Computed values

With r2SCAN ΔSCF on r2SCAN+rVV10 geometries, we obtain for a surface Mo atom (bonded to H and 10 Mo; level with the adsorbate-free surface's top heavy atom; one of 6 alike) beside the adsorbed product of the step SiH2* → SiH* + H* (earlier: SiH4 dissociates at its bond to H, then the fragment gives H to the face) on clean Mo(110) (at a coverage of 0.89/nm²) (remark: its lab check passed, but had no case like this; the product may have lower forms) a Mo 3d5/2 core-level binding energy relative to E$_{F}$ (calibrated against one experimental peak) of 227.73 eV, a XPS chemical shift of Mo 3d5/2 from the substrate component of -0.16 eV, a ΔBE_initial(Mo 3d5/2) vs. substrate peak of -0.03 eV and a relaxation contribution to the Mo 3d5/2 chemical shift with respect to the substrate peak of -0.13 eV.